W3NbSe7S [Pm, monoclinic] was studied in DFT (r2SCAN) (remark: doubtful: it includes the strain energy of another functional's geometry), where its energy relative to the composition-weighted average of NbW3Se8 and NbW3S8 in their Pm forms equals 10.87 meV per atom.